| compound | system | theory | remark | E_th (thermochemical, 0 K) [eV] |
|---|---|---|---|---|
| polar dissociation of an isolated CF3COOH molecule to CF3⁻ and HOCO⁺ by electron impact | parent molecule: trifluoroacetic acid | ωB97M-V//ωB97X-D3(BJ) | not checked against measurements | 10.05 |
| the gas-phase dissociative ionization e⁻ + MoClBr → MoBr⁺ + Cl + 2 e⁻ | - | ωB97M-V//ωB97X-D3(BJ) | not checked against measurements | 11.85 |
| reaction Cu(PF3)(g) + e⁻ → Cu⁺(g) + PF3⁻(g) + e⁻ | - | B2GP-PLYP-D3(BJ)//ωB97X-D3(BJ) | not checked against measurements | 8.51 |
| gas-phase dissociative electron attachment e⁻ + InMe2(CF3) → InMe(CF3) + CH3⁻ | - | PBE0-D3(BJ)//ωB97X-D3(BJ) | not checked against measurements | 2.68 |
| dissociative (e,2e) reaction of gas-phase WF2Cl3 leading to neutral WF2Cl2 and the Cl⁺ ion | - | r2SCAN-D4//ωB97X-D3(BJ) | not checked against measurements | 16.63 |
| gas-phase ion-pair formation e⁻ + GaMeCl2 → GaMeCl⁺ + Cl⁻ + e⁻ | - | B2GP-PLYP-D3(BJ)//ωB97X-D3(BJ) | not checked against measurements | 7.79 |
| gas-phase ion-pair formation e⁻ + AlMe(iBu) → Al(iBu)⁺ + CH3⁻ + e⁻ | - | B2GP-PLYP-D3(BJ)//ωB97X-D3(BJ) | not checked against measurements | 9.09 |
| fragmentation of an isolated SiF3(NCO) molecule into SiF3⁻ and NCO upon electron attachment | - | B2GP-PLYP-D3(BJ)//ωB97X-D3(BJ) | not checked against measurements | 3.24 |
| gas-phase dissociative ionization e⁻ + SiH3(OEt) → SiH3⁺ + OEt + 2 e⁻ | - | PBE0-D3(BJ)//ωB97X-D3(BJ) | not checked against measurements; a structure keeps a stray imaginary mode | 12.61 |
| gas-phase dissociative electron attachment e⁻ + PhEt → Ph⁻ + C2H5 | parent molecule: ethylbenzene | CCSD(T)//ωB97X-D3(BJ) | not checked against measurements | 3.23 |
| gas-phase dissociative electron attachment e⁻ + GaMeCl2 → GaCl2 + CH3⁻ | - | B2GP-PLYP-D3(BJ)//ωB97X-D3(BJ) | not checked against measurements | 3.22 |
| gas-phase dissociative electron attachment e⁻ + VO(OiPr)2 → VO(OiPr) + OiPr⁻ | - | ωB97M-V//ωB97X-D3(BJ) | not checked against measurements | 2.51 |
| gas-phase ion-pair formation e⁻ + SiBr(OMe)2 → SiBr(OMe)⁻ + OCH3⁺ (rearranged) + e⁻ | - | r2SCAN-D4//ωB97X-D3(BJ) | not checked against measurements | 9.64 |
| formation of a rearranged SnOI⁺ ion via e⁻ + SnOI2 → SnOI⁺ + I + 2e⁻ in the gas phase | - | B2GP-PLYP-D3(BJ)//ωB97X-D3(BJ) | not checked against measurements | 9.49 |
| the gas-phase ion-pair formation e⁻ + Se(vinyl)Cl → SeCl⁻ + C2H3⁺ + e⁻ | - | B2GP-PLYP-D3(BJ)//ωB97X-D3(BJ) | not checked against measurements | 9.23 |
| gas-phase dissociative electron attachment e⁻ + AlMe3(thf) → AlMe2(thf) + CH3⁻ | thf: tetrahydrofuran | B2GP-PLYP-D3(BJ)//ωB97X-D3(BJ) | not checked against measurements | 3.67 |
| dissociative electron capture by gaseous CHI3 to give CI3⁻ and atomic hydrogen | - | PBE0-D3(BJ)//ωB97X-D3(BJ) | not checked against measurements | 1.38 |
| gas-phase dissociative electron attachment e⁻ + InMe2(OCH2CF3) → InMe2⁻ + OCH2CF3 | - | B2GP-PLYP-D3(BJ)//ωB97X-D3(BJ) | not checked against measurements | 2.52 |
| gas-phase electron-impact dissociative ionization e + Ta(NH2)4 → Ta(NH2)3⁺ + NH2 + 2e | - | r2SCAN-D4//ωB97X-D3(BJ) | not checked against measurements | 9.27 |
| gas-phase electron-impact dissociative ionization SeF + e⁻ → F⁺ + Se + 2e⁻ | - | PBE0-D3(BJ)//ωB97X-D3(BJ) | not checked against measurements | 20.82 |
| gas-phase EI fragmentation Ir(O)H + e⁻ → [IrH]⁺ + O + 2e⁻ | - | r2SCAN-D4//ωB97X-D3(BJ) | not checked against measurements | 13.97 |
| gas-phase dissociative ionization e⁻ + InH2(NMe3) → InH(NMe3)⁺ + H + 2 e⁻ | - | CCSD(T)//ωB97X-D3(BJ) | not checked against measurements | 8.37 |
| gas-phase dissociative electron attachment e⁻ + TiF4(SMe2) → TiF3(SMe2) + F⁻ | - | PBE0-D3(BJ)//ωB97X-D3(BJ) | not checked against measurements | 2.08 |
| the gas-phase dissociative ionization e⁻ + Mo(SiMe3)F5 → MoF5⁺ + SiMe3 + 2 e⁻ | - | PBE0-D3(BJ)//ωB97X-D3(BJ) | not checked against measurements; the neutral has a lower form | 11.47 |